Calculations on AlH2(CH3)(a) → AlH2(a) + CH3(a) at the Al-terminated Ni2Al3(10-11) surface with rev-vdW-DF2 yield a Al-C distance in the transition state (breaking bond) of 2.35 Å, a magnitude of the transition state's imaginary frequency (rigid slab) of 62 cm-1, a net Bader charge on the adsorbate in the transition state of -0.99 e and a zero-point correction to the forward barrier of -0.02 eV.
With rev-vdW-DF2, we obtain for the reaction Al(EtCp)Cl* → AlCl* + (EtCp)* on Al/Ru-terminated RuAl(110) a Al-C distance in the transition state (breaking bond) of 2.68 Å, a magnitude of the transition state's imaginary frequency (rigid slab) of 120 cm-1, a net Bader charge on the adsorbate in the transition state of 0.11 e and a zero-point correction to the forward barrier of -0.01 eV.
Calculations on the Al(CH3CH(CH2)CH3)2(EtCp)* → Al(CH3CH(CH2)CH3)2* + (EtCp)* step on Al-terminated NiAl(100) with rev-vdW-DF2 (remark: the path may not begin at the reactant's pose; further bonds break past the saddle) yield a Al-C distance in the transition state (breaking bond) of 2.50 Å, a magnitude of the transition state's imaginary frequency (rigid slab) of 335 cm-1, a net Bader charge on the adsorbate in the transition state of -2.98 e and a zero-point correction to the forward barrier of -0.02 eV.
Calculations on the reaction Al(CH3)* → Al* + CH3* on Al/Rh-terminated RhAl(110) precovered with 4.0 Cl per nm² (1.01 nm² of surface per periodic cell) with rev-vdW-DF2 (remark: the barrier may be too high, as the path starts above the reactants' lowest state) yield a Al-C distance in the transition state (breaking bond) of 2.85 Å, a magnitude of the transition state's imaginary frequency (rigid slab) of 70 cm-1, a net Bader charge on the adsorbate in the transition state of 0.44 e and a zero-point correction to the forward barrier of -0.03 eV.
With rev-vdW-DF2, we obtain for the reaction Al(C2H5)2(Cp)* → Al(C2H5)(Cp)* + C2H5* on Al/Cu-terminated η2-CuAl(001) (axes b < c < a) a Al-C distance in the transition state (breaking bond) of 2.73 Å, a magnitude of the transition state's imaginary frequency (rigid slab) of 40 cm-1, a net Bader charge on the adsorbate in the transition state of -0.47 e and a zero-point correction to the forward barrier of 0.02 eV.